According to TM, La₂NiC₂ (lanthanum nickel carbide) in I4/mmm, No. 139 has a density of states within about 0.2 eV of the Fermi level of 1.018 states/eV per atom. According to PBE0-1/3+SOC, Li₃H₂F in Immm, No. 71 has an elastic Debye temperature of 923.0 K. At the optB88-vdW level, SnGeSe₄ in C2/m, No. 12 (+1.5% biaxial strain in the (100) plane) shows a lowest optical phonon at the zone centre (negative if imaginary) of 56.99 cm⁻¹. At the MACE-MPA-0+D3(BJ) (machine-learned potential) level, SrLa₂TiO₆ (strontium lanthanum titanium oxide) in C2/m, No. 12 (remark: without LO-TO splitting) shows a top optical phonon of 667 cm-1. At the evGW0@r2SCAN level, Ag2In2TeSe3 in C2 shows a calculated band gap of 0.7 eV. According to DFT (r2SCAN), AuInTe₂ (gold indium telluride) in I4̄2m, No. 121 has a static permittivity of 11. At the DFT (r2SCAN) level, Ca₂Au₂PBi in P3m1, No. 156 (at 4 GPa) (remark: without LO-TO splitting) shows a top optical phonon of 231 cm-1. At the DSH level, Li9NTe3 in Pm-3m shows a calculated smallest direct gap of 3.156 eV.